- KNH$_{2}$ (P2$_{1}$/m): r2SCAN+rVV10 closest N–H contact distance 1.02 Å, closest K–N contact distance 2.78 Å
- Bi$_{3}$Mg$_{2}$La (Pmc2$_{1}$): r2SCAN+rVV10 EFG V$_{zz}$ (La) 5.94 ×10²¹ V/m², La quadrupolar asymmetry parameter η$_{Q}$ 0.37, La quadrupolar coupling constant C$_{Q}$ (absolute value) 29.6 MHz, highest pure quadrupole resonance frequency of lanthanum 6.25 MHz